First-principles data

RuZr4(110) surface in I4/m, #87, 11.0 Å thick by v2-sregTM → work function φ 3.68 eV
In3ZnBa(100) surface in I4mm, #107, 7.1 Å thick by r²SCAN → work function φ 3.62 eV
Ti3TaNb in C2/m, (110) surface, 6.4 Å film by GGA-PBEsol → work function φ 3.64 eV
ZrBe2(10-11) surface in P6/mmm, #191, 9.2 Å thick by mTASK (remark: doubtful: the cells may differ in a second way, such as a distortion that only some of them made, so their differences needn't come from the stated change) → work function φ 2.94 eV